Formula & Symmetry & Case & Method & Result \\
\hline
AuNiPt$_4$ & P4/mmm & - & LDA (VWN) & magnetic moment 0.14 μB/atom \\
MgS$_2$Zn & Pna2$_1$ & (001) in-plane biaxial strain of +1% & PET-OMat-S (machine-learned potential) & volume 21.9 Å³/atom \\